Calculated properties

1. amorphous SiO₂ with 4.1 OH per 100 Å² of surface, reaction O-H* + MoOF4 → O-MoOF3* + HF, 1.45 nm² cell, gas at 10 Pa: transition-state theory on r²SCAN+rVV10 (remark: this method missed its lab check on sticking probabilities; one patch of a glass that a learned potential made; the slab has a lower form) Arrhenius activation energy of the reaction from the adsorbed state (250 °C) 0.35 eV, log10 of the prefactor of the reaction from the adsorbed state in s⁻¹ (250 °C) 12.5, log10 of the rate constant of the reaction from the adsorbed state in s⁻¹ (250 °C) 9.1, log10 of the reverse rate constant in s⁻¹ (250 °C) 11.3, log10 of the reaction probability per collision (250 °C) 0.0